| Compound | Symmetry | Case | Method | Remark | Surface energy σ [J/m2] |
|---|---|---|---|---|---|
| Sc-Pd-Ga compound Sc5PdGa4 | P4/mmm, No. 123 | (110) surface, 4.7 Å thick film | HSE06 | doubtful: it includes the strain energy of another functional's geometry | 1.29 |